Simulation summary

crystal	symmetry	case	theory	remark	result
F_O in amorphous Ga-Zn oxide (Ga:Zn = 1:1)	-	at an O site originally bonded to Ga at 1.86 Å, Ga at 1.87 Å, Zn at 1.93 Å, Fermi level at the conduction band minimum, against ½F2 and ½O2	HSE06 hybrid DFT	a learned potential made the glass; not checked against measurements; one site in one model; includes a lasting rearrangement of the glass	formation energy (charge -1) -0.42 eV
Ta4N3	I4/mmm	Au on Ta's site, vacancy-ordered rock-salt structure, the lowest of the inequivalent sites	optB86b-vdW on r2SCAN geometries	not checked against measurements	solution energy (against bulk Au and bulk Ta) 3.25 eV
H3O⁺-mediated Al–N bond hydrolysis in Al(OH)F(H2O)–NHAl(OH)2(H2O) (AlN cluster model) in aqueous solution	-	3 further explicit waters, etchant at 1 mol/L, hydrolysis	ωB97M-V/C-PCM//B3LYP-D4	this method missed its lab check; the change with temperature is unreliable; the metal has fewer neighbors than in many solids, so may react far more easily than its film; the metal may hold too few waters; ωB97M-V's barriers on metals are below measured ones; forms with a further bridge, which can be much lower, were left out	log10 of the Eyring rate per bond in s⁻¹ (80 °C, 1 mol/L of etchant) 0.8; log10 of the Eyring rate per bond in s⁻¹ (160 °C, 1 mol/L of etchant) 2.9
Al3Ru2	I4/mmm, tetragonal	Pt replacing Al (Pt_Al), the lowest of the inequivalent sites, rich limits set by the pure elements or spontaneous vacancies, ignoring other compounds	RPBE on r2SCAN geometries	not checked against measurements	solution energy (Ru-rich, Pt from bulk Pt) 0.20 eV; solution energy (Al-rich, Pt from bulk Pt) 1.32 eV
Ti2CN	I41/amd, tetragonal	Fe interstitial (Fe_i), an ordered alloy	RPBE on r2SCAN geometries	-	magnetic moment of Fe 0.66 μB
BN	F-43m, cubic	Zn interstitial (Zn_i), neutral, 1e20 defects/cm³	r2SCAN + T-matrix and Boltzmann transport	this method missed its lab check	lattice thermal conductivity at 300 K (with only the defect's force-constant change, as if it had no mass) 250 W/(m K)
bare (-111)-oriented monoclinic ZrO2 surface	-	ordered monolayer of the phosphonic acid C7H9O3P (R-PO(OH)2 → RPO3H* + H*, R = benzyl, H* on a surface anion)	rev-vdW-DF2	not checked against measurements; a small difference, which magnifies errors; at one density or more, a proton has passed between the heads, so the equation gives their average form; at one density or more, protons moved, so the layer isn't quite the equation's product	reaction energy per added molecule (on going from 2.25 to 4.51 per nm², negative if favourable) -1.8 eV
*Si2H6 → *SiH3SiH2 + *H on Ru(0001) predosed with fluorine to 11.8 atoms nm⁻²	-	1.02 nm² cell	rev-vdW-DF2	not checked against measurements; it may split as it lands; an adsorbed state may be short-lived	reaction energy (each species adsorbed separately) -0.03 eV
alpha-Al2O3	R-3c, rhombohedral	Ca replacing Al next to the Cu interstitial (Ca_Al–Cu_i), charge +1, spin 1/2, about C1 symmetry, nucleus: Ca with 6 O at 2.06 to 2.31 Å, part of the defect, 3.86 Å from the atom with the most spin	DD-PBE0 on HSE06 geometries	-	quadrupole coupling eQVzz/h of ⁴³Ca -4.12 MHz; net spin on the atom (in its Voronoi cell) 0.002 electrons
CH3 on (CH3)3CN/Mo(321) at a precoverage of 3.0 (CH3)3CN/nm²	-	1.67 nm² cell	rev-vdW-DF2	this method missed its lab check on clean surfaces; the layer has a lower arrangement that the search missed; the search may have missed a lower arrangement of the layer; the clean surface was searched harder than the layer; the clean surface's cell may differ in width	change in adsorption energy from the clean surface (positive if weaker) 0.12 eV
amorphous InGaZnO4	-	O atom (bonded to 3 In, 1 Ga and 1 Zn; 3.91 Å from the defect) at an O vacancy (charge +2; the missing O was bonded to 2 Ga and 1 Zn; nearest metals Zn at 2.1 Å, Ga at 2.4 Å, Zn at 2.9 Å, Ga at 2.9 Å and In at 3.1 Å)	r2SCAN meta-GGA	such values missed their lab check; a learned potential made the glass	quadrupole coupling C_Q of ¹⁷O 0.76 MHz; field-gradient asymmetry η 0.42
Sc-doped polar orthorhombic HfO2 (Pca2₁) with Sc on 6.25% of cation sites and charge-compensating vacancies on 1.56% of O sites	-	clamped to the polar phase's (111) plane at -2% biaxial strain, in its own lowest orientation, one quasi-random Hf30Sc2O63 cell	DFT-LDA	not checked against measurements	energy relative to the polar Pca21 film -1.1 meV per formula unit